formula; symmetry; case; theory; remark; result
W at the Mo(001)/TiN(001) coincidence interface; -; solute on an Mo site, 3.1 Å from the interface, 0.79 nm²/solute, 8:9 matched surface cells, rotated 45°, TiN strained by -0.7%/-0.7%; r2SCAN; "not checked against measurements; an idealized interface, with no sites tried inside the TiN"; segregation energy from a substitutional site in bulk Mo (negative if bound) 0.15 eV
beta-Ga2O3; C2/m; Br on O's site, charge +1, on the O site with 3 Ga at 1.84 to 1.94 Å; r2SCAN; -; "Bader charge of Ga (one atom 2.4 Å from the defect's centre, the lower in value of 2 sorts there) 1.84 e; Bader charge of Ga (one atom 2.4 Å from the defect's centre, the higher in value of 2 sorts there) 1.93 e; Bader charge of Ga (one atom 2.5 Å from the defect's centre) 1.93 e; Bader charge of O (mean over 2 atoms 2.8 Å from the defect's centre) -1.30 e; Bader charge of O (mean over 2 atoms 2.9 Å from the defect's centre) -1.31 e; Bader charge of O (mean over 2 atoms 3.0 Å from the defect's centre) -1.29 e"
melt-quenched amorphous InGaZnO4 (quench rate 3 K/ps); -; "In atom (bonded to 5 O; 3.61 Å from the defect) at an O vacancy with one H 3.4 Å away (charge -1; as H on metal; the missing O was bonded to 2 Ga and 2 Zn; the metals nearest to the vacant site are Zn at 1.3 Å, Zn at 1.6 Å, Ga at 2.3 Å, In at 2.8 Å and Ga at 3.2 Å)"; r2SCAN; "such values missed their lab check, which had only other elements; a learned potential made the glass; it may ionize in a larger cell; metals trap two of the electrons, and in HSE06 such forms are almost never as stable as charge +1"; "quadrupole coupling C_Q of ¹¹⁵In 217 MHz; field-gradient asymmetry η 0.54"
HfZrO4; Pc; Sc on Hf's site next to Ta on Hf's site, polar orthorhombic phase, Hf and Zr in alternate (001) planes, charge -1, spin 1/2, about C1 symmetry, nucleus: Hf with 7 O at 2.04 to 2.27 Å, 3.79 Å from the atom with the most spin; PBEsol on HSE06 geometries; -; net spin on the atom (in its Voronoi cell) 0.008 electrons
the aqueous cleavage of the Si-O bond of Si(OSiH3)(OH)2-OH (a cluster model of SiO2) by water (helped by H3PO4); -; 3 further explicit waters, etchant at 1 mol/L, associative path; r2SCAN-D4/SMD//B3LYP-D4; this method missed its lab check; "Gibbs energy barrier at 25 °C (largest rise from the reactants or any minimum reached first) 71.5 kJ/mol; log10 of the Eyring rate per bond in s⁻¹ (25 °C, 1 mol/L of etchant) 0.3"
gas-phase reaction Ir(C5Me5)(chd) → Ir(chd) + C5Me5; -; chd: 1,3-cyclohexadiene; a collision-limit estimate on ωB97M(2)//PBE0-D3(BJ); not checked against measurements; "log10 of an upper bound on the high-pressure rate constant in s⁻¹ (200 °C) -41.1; log10 of an upper bound on the high-pressure rate constant in s⁻¹ (300 °C) -30.3; log10 of an upper bound on the high-pressure rate constant in s⁻¹ (400 °C) -22.7"
AlH(CH3)2(ads) → Al(CH3)2(ads) + H(ads) on θ-CuAl2(001) (Al termination, I precoverage 6.8 nm⁻²); -; surface cell area 1.46 nm²; harmonic transition-state theory on optB88-vdW//rev-vdW-DF2; "the same calculation in rev-vdW-DF2 missed its lab check on clean surfaces' barriers; the surface itself rearranges; an adsorbed state may be short-lived; the layer rearranges into a higher form than its reference, and a lower one may exist"; "log10 of the forward rate constant in s⁻¹ (200 °C) 5.5; log10 of the forward rate constant in s⁻¹ (300 °C) 6.8; log10 of the forward rate constant in s⁻¹ (400 °C) 7.8"
amorphous In-Ga-Zn oxide (In:Ga:Zn = 1:2:1); -; O atom (bonded to 1 In, 2 Ga and 1 Zn at 1.90 to 2.19 Å), defect-free, quenched sample 8; r2SCAN; "such values missed their lab check; a learned potential made the glass"; "quadrupole coupling C_Q of ¹⁷O -1.18 MHz; field-gradient asymmetry η 0.33"
a-In–Ga–Zn–O with cation ratio In:Ga:Zn = 2:1:3; -; "H atom (of a hydroxyl; nearest O at 0.967 and 2.35 Å; its O has In at 2.20 Å (which has 6 O), In at 2.20 Å (5 O), In at 2.48 Å (4 O)) at interstitial H (charge -1; as a hydroxyl; nearest metals In at 2.5 Å, In at 2.5 Å, Zn at 2.9 Å, In at 2.9 Å and Zn at 3.0 Å)"; HSE06 on r2SCAN geometries; "such values missed their lab check, which had only other elements; a learned potential made the glass; metals trap two of the electrons, and in HSE06 such forms are almost never as stable as charge +1; includes a lasting rearrangement of the glass"; "quadrupole coupling C_Q of ²H 0.304 MHz; field-gradient asymmetry η 0.04"
baddeleyite (ZrO2); -; C substituting for O complexed with Sr substituting for Zr (C_{O}–Sr_{Zr}), charge +1, spin 1/2, on the O site with 3 Zr at a mean 2.09 Å, about C1 symmetry, nucleus: Zr with 6 O at 2.00 to 2.30 Å and 1 C at 2.43 Å, 2.43 Å from the atom with the most spin; HSE06; "this charge is never the stable one; the isotropic part lacks core polarization"; axial ⁹¹Zr hyperfine coupling b (A∥ = a + 2b) -5.66 MHz
α-cristobalite SiO2(101) with 4.9 single silanols per nm²; -; "N atom (in a molecule with no bond to the surface; bonded to 2 C and Zr; one of 4 alike) of intact adsorbed Zr(NMe2)4, coverage 0.61 per nm²"; r2SCAN ΔSCF on r2SCAN+rVV10 geometries; "its lab check passed, but had no case like this; at best metastable, as a reacted form is lower"; core-level N 1s binding energy (from the vacuum level of the adsorbate-free surface, calibrated to one measured line) 403.52 eV
N-on-O substitutional defect near the amorphous Al2O3/amorphous InGaZn4O7 heterointerface; -; a-Al2O3 side, 0.3 Å from interface 1, local coordination 1 Al + 1 Ga + 2 Zn; HSE06; one site in one model; "net spin moment (charge state 0) 1 μB; length of the N atom's shortest bond, to Ga (charge state 0) 1.910 Å; intrinsic atomic orbital (IAO) charge of the N atom (charge state 0) -0.95 e; largest Hirshfeld spin of one atom, on N (charge state 0) 0.62 μB"
the reaction Ni(PF3)* → Ni* + PF3* on Ni-terminated δ-Ni2Si(100) (axes b < a < c) precovered with 15.3 Si per nm²; -; 1.05 nm² cell; r2SCAN+rVV10//rev-vdW-DF2; the same calculation in rev-vdW-DF2 missed its lab check on clean surfaces' barriers; "activation barrier from the adsorbed reactant 1.22 eV; reverse activation barrier from the separately adsorbed products 0.22 eV"
vanadium adatom on iron (100); -; -; RPBE; functionals disagree on its spin; energy change on exchange with a surface atom -0.323 eV
hafnon (HfSiO4); -; Co substituting for Hf (Co_{Hf}), charge -1, spin 2, about C2v symmetry, nucleus: O with 1 Si at 1.59 Å and 1 Hf at 2.01 Å, 2.64 Å from the atom with the most spin, mean of 2 alike; r2SCAN on HSE06 geometries; -; "quadrupole coupling eQVzz/h of ¹⁷O -3.19 MHz; net spin on the atom (in its Voronoi cell) 0.022 electrons"
HfH(NH2)F on Hf/N-terminated HfN(100); -; -; rev-vdW-DF2; -; "Hf-H bond length within the adsorbate 2.01 Å; Hf-N bond length within the adsorbate 2.17 Å; N-H bond length within the adsorbate 1.03 Å"
layered hexagonal (held flat) ZnS with Mg on 4.17% of the cation sites; -; stress-free, one quasi-random Zn46Mg2S48 cell; LDA; not checked against measurements; energy relative to the wurtzite phase 346.6 meV per formula unit
AlH(CH3)2 adspecies on the Al termination of Ni2Al3(10-11); -; -; rev-vdW-DF2; this method missed its lab check on binding energies; "harmonic free energy of adsorption at 10 Pa (200 °C) -0.53 eV; harmonic free energy of adsorption at 10 Pa (300 °C) -0.27 eV; harmonic free energy of adsorption at 10 Pa (400 °C) -0.02 eV"
4H-SiC; -; S substituting for Si (S_{Si}), 4H polytype, charge -2, C1 symmetry, atom: the defect's S, with 2 C as neighbours; PBEsol at r2SCAN's lattice; -; single-atom (Einstein) wavenumber (stiffest axis, with all other atoms held) 342 cm-1
Se-doped GaP (F-43m, 6.25% of P sites substituted, 1.5×10²¹ cm⁻³); -; periodic neutral impurities, r2SCAN lattice of the undoped host, spin-orbit coupling neglected; HSE06 on r2SCAN geometries; not checked against measurements; "number of free electrons per dopant 1; calculated band gap of the undoped host 2.263 eV"
CuAu-type InGaAs2; -; antisite As on the Ga sublattice (As_{Ga}), net spin moment: 0 μB for charge +2, 1 μB for charge +1; r2SCAN; such barriers missed their lab check, and real ones can be far lower; "classical capture barrier from the configuration-coordinate curves (electron capture at charge +2) 0.03 eV; Marcus capture barrier (electron capture at charge +2) 0.03 eV; classical capture barrier from the configuration-coordinate curves (hole capture at charge +1) 0.03 eV; Marcus capture barrier (hole capture at charge +1) 0.03 eV"
c-In2O3; -; Y substituting for In (Y_{In}), indium site of C2 point symmetry, charge q = +2, scattering from mobile carriers omitted, [defect] = 1 × 10²⁶ m⁻³; r2SCAN + T-matrix and Boltzmann transport; "this method missed its lab check on dopants that give free carriers; the defect's scattering is probably a little low"; "lattice thermal conductivity at 200 K 17.3 W/(m K); lattice thermal conductivity at 400 K 8.45 W/(m K); lattice thermal conductivity at 600 K 5.83 W/(m K)"
AlN; -; Pd substituting for Al (Pd_{Al}), net spin moment: 2 μB for charge +1, 3 μB for charge 0; r2SCAN; such values missed their lab check; emission width at 0 K (electron capture at charge +1) 0.46 eV
O vacancy near the Al2O3/As-terminated In0.5Ga0.5As(001) interface; -; 2.1 Å into the amorphous Al2O3 from interface 2, the lower As-terminated (001) face of In0.5Ga0.5As against Al2O3, at a site bonded to 3 Al; TASK; "one site in one model; shallow levels aren't counted"; stable charge across the gap of In0.5Ga0.5As 0.00 e
gas-phase dissociation Co(CO)(NO)(py)⁻ → Co(CO)(NO)⁻ + pyridine; -; py: pyridine; ωB97M-V//ωB97X-D3(BJ); "not checked against measurements; spin-contaminated"; dissociation energy at 0 K 0.66 eV
Ga3AlP4; P-43m; Au on Al's site, an ordered alloy, in the growth that favours it most, with chemical potentials relative to the elements of 0 eV for Au and -1.18 eV for Al; r2SCAN with HSE06 band edges; not checked against measurements; "formation energy with Fermi level at valence band top (charge +2) 1.92 eV; formation energy with Fermi level at valence band top (charge +1) 1.54 eV; formation energy with Fermi level at valence band top (charge 0) 1.85 eV; formation energy with Fermi level at valence band top (charge -1) 2.71 eV; formation energy with Fermi level at valence band top (charge -2) 3.94 eV; formation energy with Fermi level in mid gap 1.57 eV"
rhombohedral Al2O3; R-3c; cleavage on the (10-14) plane, corundum-type structure, a cut that shares one atomic plane's atoms between the two sides, with O outermost on both sides; r2SCAN; this cut was chosen for its relaxed work, and a flat one may break fewer bonds; "rigid separation energy (at a rigid opening of 0.15 Å) 0.240 J/m²; rigid separation energy (at a rigid opening of 0.3 Å) 0.784 J/m²; rigid separation energy (at a rigid opening of 0.45 Å) 1.453 J/m²; rigid separation energy (at a rigid opening of 0.49 Å) 1.638 J/m²; rigid separation energy (at a rigid opening of 0.6 Å) 2.144 J/m²; rigid separation energy (at a rigid opening of 0.8 Å) 3.009 J/m²"
interstitial O near the interface of amorphous HfO2 on amorphous InGaZn4O7; -; 0.1 Å into the amorphous HfO2 from interface 2, bonded to 1 O at charge +2, bonded to 2 Hf + 1 In at charge -2; r2SCAN; "one site in one model; the defect moves or rebonds away from this site; its depth differs with its charge; the same calculation in HSE06 missed its lab check"; effective correlation energy U (charge 0) 0.43 eV
protolytic elimination of CH4 from W(CH3)4(OH)2 + H2O to form W(CH3)3(OH)3 in the gas phase; -; -; ωB97X-D3(BJ); -; "W-O distance (new bond in the first product) 1.88 Å; W-O Mayer bond order (new bond in the first product) 1.17; Hirshfeld charge on the W in the first product 0.74 e; H-C distance (new bond in the second product) 1.10 Å; H-C Mayer bond order (new bond in the second product) 1.00"
the reaction TiCpNCl3* → TiCpCl3* + N* on N/Ti-terminated TiN(100); -; -; RPBE//rev-vdW-DF2; "this method puts whole depositions too far uphill; an adsorbed state has a lower form, perhaps behind a barrier"; reaction energy (each species adsorbed separately) 2.14 eV
BN; F-43m; Cr on B's site, net spin 2 μB at charge +1 and 3 μB at charge 0; HISS; such values missed their lab check; emission width at 0 K (hole capture at charge 0) 0.58 eV
ALD surface step RuOF4* + Al* → RuOF3* + AlF* on Ru(0001) with 13.8 nm⁻² of preadsorbed Al; -; surface cell area 1.02 nm²; harmonic transition-state theory on r2SCAN+rVV10//rev-vdW-DF2; "the same calculation in rev-vdW-DF2 missed its lab check on clean surfaces' barriers; an adsorbed state may be short-lived; it may split as it lands; the surface itself rearranges; the barrier may be too high, as the path starts above the reactants' lowest state; the barrier may be too low, as DFT didn't follow the whole path; may be too fast, as any rise to the separated fragments isn't counted"; "log10 of the forward rate constant in s⁻¹ (200 °C, per site at unit coverages) -8.6; log10 of the forward rate constant in s⁻¹ (300 °C, per site at unit coverages) -4.7; log10 of the forward rate constant in s⁻¹ (400 °C, per site at unit coverages) -2.0"